amorphous HfO2 with a surface OH density of 6.7 nm⁻², surface Hf atom (bonded to 6 O, and to O of the adsorbate; 3.0 Å below the adsorbate-free surface's top heavy atom) beside the adsorbed product of the step O-Hf(C5H5)(NMe2)2* + H2O → O-Hf(C5H5)(NMe2)(OH)* + HNMe2 (earlier: HfCp(NMe2)3 binds at O-H and loses NMe2 as HNMe2), coverage 0.84 per nm²
functional: HSE06 ΔSCF on r2SCAN+rVV10 geometries
remark: its lab check passed, but had no case like this; one small patch, and a learned potential made the glass; the product may have lower forms; less sure for a transition metal in a compound
Hf 4f7/2 binding energy shift relative to the substrate peak: 0.54 eV